DFT results

compound, symmetry, case, functional, remark, result
SrMg3Ag2, #191, "neutral missing Ag atom, 36-atom simulation cell", r2SCAN meta-GGA, -, N(E) within ~0.4 eV of EF 0.505 states/eV per atom
Ag2CuSiS4, #82, "Co replacing Cu, 1 out of 4", DFT-LDA, -, N(E) within ~0.4 eV of EF 0.495 states/eV per atom; degree of spin polarisation around EF 5.77 %; M_tot per cell 2.584 μ_B; largest on-site spin moment 1.832 μ_B
Ta5NbRh2, #115, "Ti replacing Nb, 1 out of 4", HSE06 hybrid DFT, -, N(E) within ~0.4 eV of EF 0.416 states/eV per atom
LaRu2GeN, #63, "neutral missing La atom, 30-atom simulation cell", r2SCAN meta-GGA, -, N(E) within ~0.4 eV of EF 0.572 states/eV per atom
PtAg4Cu3, #47, -, r²SCAN-L, -, N(E) within ~0.4 eV of EF 0.271 states/eV per atom
Ca3LaPt8, P3m1, "neutral Ca vacancy (next to 4 Ca and 12 Pt), 36-atom cell", r²SCAN+SOC, -, N(E) within ~0.4 eV of EF 0.547 states/eV per atom
RhAg7, #225, "neutral missing Ag atom (next to 12 Ag), 32-atom simulation cell", r2SCAN meta-GGA, -, N(E) within ~0.4 eV of EF 0.427 states/eV per atom
SnSi15, #156, -, HSE06 hybrid DFT, -, N(E) within ~0.4 eV of EF 0.039 states/eV per atom
SrFeN2, Cmce, -, r2SCAN meta-GGA, -, N(E) within ~0.4 eV of EF 0.611 states/eV per atom
Ni2Se3, R-3c, "(0001) surface, 5.2 Å film", DFT-LDA, -, N(E) within ~0.4 eV of EF 0.900 states/eV per atom; degree of spin polarisation around EF -12.98 %; largest on-site spin moment 0.610 μ_B
Pd3Ni2, #15, "neutral missing Pd atom (next to 6 Ni and 6 Pd), 30-atom simulation cell", DFT (PBEsol), -, N(E) within ~0.4 eV of EF 1.485 states/eV per atom; degree of spin polarisation around EF -53.76 %; M_tot per cell 14.9 μ_B; largest on-site spin moment 0.881 μ_B
Ge5Si7C4, P1, "neutral Ge vacancy (site 4 of 5), 32-atom cell", r2SCAN meta-GGA, -, N(E) within ~0.4 eV of EF 0.148 states/eV per atom
PdCu2Al3, #123, -, vdW-DF3-opt2, -, N(E) within ~0.4 eV of EF 0.226 states/eV per atom
Pt11In5, #10, -, HSE06 hybrid DFT, -, N(E) within ~0.4 eV of EF 0.348 states/eV per atom
Hf2ZrCo4Si4, #71, "neutral Si antisite on the Co site, 33-atom simulation cell", HSE06 hybrid DFT, -, N(E) within ~0.4 eV of EF 0.329 states/eV per atom
Sc4AgCu2Zn, #166, "neutral Zn antisite on the Ag site, 32-atom simulation cell", r2SCAN meta-GGA, -, N(E) within ~0.4 eV of EF 0.745 states/eV per atom
La2Y3Bi4Sb, #44, -, r2SCAN meta-GGA, -, "N(E) within ~0.4 eV of EF 0.127 states/eV per atom; E_mix (ref. La5Bi4Sb and Y5Bi4Sb, both Immm) 19.59 meV/atom"
Co2ZrSi2, I4/mmm, "Pb substituting for Si, 1 in 10", DFT (PBEsol), -, N(E) within ~0.4 eV of EF 0.633 states/eV per atom
B1 ScSe, -, "Lu replacing Sc, 1 out of 16", r2SCAN meta-GGA, -, N(E) within ~0.4 eV of EF 0.623 states/eV per atom
TaWS2Se2, -, "Br replacing Se (next to 1 Ta and 2 W) in a sheet, 1 out of 12", rMS-RPBEl, -, N(E) within ~0.4 eV of EF 0.400 states/eV per atom
W2Mo4AlGa, #47, -, vdW-DF2, -, "N(E) within ~0.4 eV of EF 0.482 states/eV per atom; E_mix (ref. WMo2Al and WMo2Ga, both P42/mmc) -0.653 meV/atom"
NiAg3Cu2Al8, Pm, -, DFT-LDA, -, N(E) within ~0.4 eV of EF 0.345 states/eV per atom
Hf3Ru4Ge, #47, "As replacing Ge, 1 out of 4", optB88-vdW, -, N(E) within ~0.4 eV of EF 0.332 states/eV per atom
HfNi2Si2, #139, "Au replacing Hf, 1 out of 5", HSE06 hybrid DFT, -, N(E) within ~0.4 eV of EF 0.333 states/eV per atom
HfZr3Sb2P2, Cm, -, rev-vdW-DF2, -, N(E) within ~0.4 eV of EF 0.311 states/eV per atom
Pd2SeS3, #4, "As replacing Se, 1 out of 4", HSE12s, -, N(E) within ~0.4 eV of EF 0.116 states/eV per atom
La6PtSe5, C2/m, -, r²SCAN+SOC, -, N(E) within ~0.4 eV of EF 0.592 states/eV per atom
Ti4Fe3Pd, P4/mmm, "neutral Fe vacancy (site 1 of 3), 32-atom cell", r2SCAN meta-GGA, doubtful, N(E) within ~0.4 eV of EF 0.724 states/eV per atom; degree of spin polarisation around EF -8.47 %; M_tot per cell 3.35 μ_B; largest on-site spin moment 2.020 μ_B
Sc4PdAg3, #123, -, HSE12s, -, N(E) within ~0.4 eV of EF 0.610 states/eV per atom
IrRhGe4, #141, -, r2SCAN meta-GGA, -, N(E) within ~0.4 eV of EF 0.390 states/eV per atom
ZrNiBi, Pmma, -, DFT-LDA, -, N(E) within ~0.4 eV of EF 0.684 states/eV per atom
Mg3Rh3In, R-3m, -, HSE12s, -, N(E) within ~0.4 eV of EF 0.221 states/eV per atom; Hill shear modulus 65.39 GPa; VRH-averaged elastic modulus E 165.0 GPa; single-crystal elastic constant C11 212.9 GPa; single-crystal elastic constant C12 79.47 GPa; single-crystal elastic constant C13 70.26 GPa